DFT results

PtSTe [R3m] / optB88-vdW / frequency of the lowest Γ-point optical mode (negative values denote imaginary frequencies): 84.85 cm⁻¹